Computed values

Compound & Symmetry & Theory & Energy of mixing from Ba2ZnAsSb and Sr2ZnAsSb in the P21/m structure [meV/atom] \\
\hline
BaSr3Zn2As2Sb2 & Pm & DFT-LDA & 4.030 \\